CaCe3Se4 [Cmmm] by HSE06 → density of electronic states g(E) within roughly 0.2 eV on either side of the Fermi level 0.393 states/eV per atom, spin polarization around the Fermi energy 2.90 %, maximum spin magnetic moment on a single atom 1.033 μ_B
RbRhSe2 [R-3m] by LDA (remark: doubtful: it includes the strain energy of another functional's geometry) → enthalpy of formation -0.74 eV per atom
Cd5S2Se2Te [C2/m] by r²SCAN → density of electronic states g(E) within roughly 0.2 eV on either side of the Fermi level 0.076 states/eV per atom
Sc6MgZnO2 [Fm-3m], biaxial ε_∥ = -0.8%, (110) plane by r2SCAN+D3(BJ) → average volume per atom 16.7 Å³ per atom
SbGa4PAs4 [R3m] by PET-MAD-S 1.6 (machine-learned potential) (remark: without LO-TO splitting) → ω_max(Γ) 336 cm⁻¹
Ga2S2Te [I41md], +1% uniaxial strain along [100] by HSE06 (remark: doubtful) → hole effective mass (harmonic mean over directions) 1.717 m_e
Ta3MoSe6Te2 [Pmm2] by r2SCAN+D3(BJ) → density of electronic states g(E) within roughly 0.4 eV on either side of the Fermi level 0.568 states/eV per atom
Mg5TeSe4 [Immm], +2% biaxial strain in the (100) plane by CHGNet 0.3.0 (machine-learned potential) → average volume per atom 22.4 Å³ per atom